{"formula": "CrB-type NbB", "sg": "Cmcm, #63", "case": "substitutional gallium on the boron site (Ga_B), 1 in every 14 substituted", "xc": "r2SCAN meta-GGA", "remark": "doubtful: two programs disagree under PBEsol", "ΔE_sub [eV]": 2.4}
{"formula": "AlIn₄N₂As₃", "sg": "Cm, #8", "case": "substitutional silicon on the indium site (Si_In) (next to 4 As), 1 in every 12 substituted", "xc": "PET-OMAD-S (machine-learned potential)", "ΔE_sub [eV]": -0.5}
{"formula": "Cu₂NiMn", "sg": "I4/mmm, #139", "case": "substitutional iron on the manganese site (Fe_Mn), 1 in every 9 substituted", "xc": "DFT (PBEsol)", "ΔE_sub [eV]": 0.2}
{"formula": "Ni3Al2", "sg": "Fdd2", "case": "Co substituting for Ni (site 1 of 2), 1 in 18", "xc": "BEEF-vdW", "remark": "doubtful: it includes the strain energy of another functional's geometry", "ΔE_sub [eV]": 0.6}
{"formula": "HfMg₁₄Ca", "sg": "P-6m2, #187", "case": "substitutional tin on the magnesium site (Sn_Mg) (next to 2 Ca and 10 Mg), 1 in every 28 substituted", "xc": "optPBE-vdW", "remark": "doubtful: it includes the strain energy of another functional's geometry", "ΔE_sub [eV]": -0.8}
{"formula": "B11 AuTi", "case": "substitutional arsenic on the titanium site (As_Ti), 1 in every 16 substituted", "xc": "r2SCAN meta-GGA", "ΔE_sub [eV]": 1.0}
{"formula": "Sn₃ZnZr₅", "sg": "P6₃/mcm, #193", "case": "substitutional indium on the tin site (In_Sn), 1 in every 12 substituted", "xc": "rMS-RPBEl", "remark": "doubtful: it includes the strain energy of another functional's geometry", "ΔE_sub [eV]": 0.9}
{"formula": "A15 V3Au", "sg": "Pm-3n", "case": "In substituting for Au, 1 in 8", "xc": "DFT (PBEsol)", "ΔE_sub [eV]": 0.7}
{"formula": "Bi₂Ni₂ZrMg", "sg": "Fdd2, #43", "case": "substitutional tantalum on the zirconium site (Ta_Zr), 1 in every 4 substituted", "xc": "r²SCAN+rVV10", "ΔE_sub [eV]": 2.2}
{"formula": "Co2Al5", "sg": "P63/mmc", "case": "Ge substituting for Al (next to 10 Al and 3 Co), 1 in 20", "xc": "DFT-LDA", "remark": "doubtful: it includes the strain energy of another functional's geometry", "ΔE_sub [eV]": 0.8}
{"formula": "BiSrNO₅", "sg": "P1, #1", "case": "substitutional arsenic on the bismuth site (As_Bi), 1 in every 4 substituted", "xc": "vdW-DF2", "remark": "doubtful: it includes the strain energy of another functional's geometry", "ΔE_sub [eV]": 0.5}
{"formula": "Hf₂CuNaSe₅", "sg": "P2₁/m, #11", "case": "substitutional magnesium on the copper site (Mg_Cu), 1 in every 4 substituted", "xc": "TM", "remark": "doubtful: it includes the strain energy of another functional's geometry", "ΔE_sub [eV]": -0.5}
{"formula": "TaZn2Al5", "sg": "C2/m", "case": "Hf substituting for Ta, 1 in 4", "xc": "TM", "remark": "doubtful: it includes the strain energy of another functional's geometry", "ΔE_sub [eV]": -0.4}
{"formula": "Pb2SnS2Se", "sg": "P-3m1", "case": "As substituting for Se, 1 in 4", "xc": "MACE-MPA-0 (machine-learned potential)", "ΔE_sub [eV]": 1.4}
{"formula": "Ga₂In₂NSb₃", "sg": "C2, #5", "case": "substitutional sulfur on the nitrogen site (S_N), 1 in every 4 substituted", "xc": "r2SCAN meta-GGA", "ΔE_sub [eV]": -1.2}
{"formula": "Fe₉Nb₂La", "sg": "C2/m, #12", "case": "substitutional hafnium on the niobium site (Hf_Nb), 1 in every 6 substituted", "xc": "BEEF-vdW", "remark": "doubtful: it includes the strain energy of another functional's geometry", "ΔE_sub [eV]": -0.8}